Calculated properties

Q: What does HSE06 hybrid DFT give for the (0001) surface of Mn [P63/mmc] (9.9 Å film)?
A: The electronic DOS in a window of about ±0.2 eV centered on the Fermi energy is 0.585 states/eV per atom.

Task: estimate the HISS result for ZrMoGe (010) [Pnma] (5.3 Å thick).
Answer: electronic DOS in a window of about ±0.2 eV centered on the Fermi energy 0.665 states/eV per atom